Simulation summary

- 2×1-reconstructed Si(001) with rebonded SB steps, otherwise H-terminated, reaction GeH3CH3(g) → GeH2CH3* + H* (dissociative adsorption) at two neighbouring rebonded atoms at a step's foot (bare Si and bare Si), 4.73 nm² simulation cell: r²SCAN+rVV10 d(Ge-Si) of the new bond, product 2.38 Å, d(H-Si) of the new bond, product 1.49 Å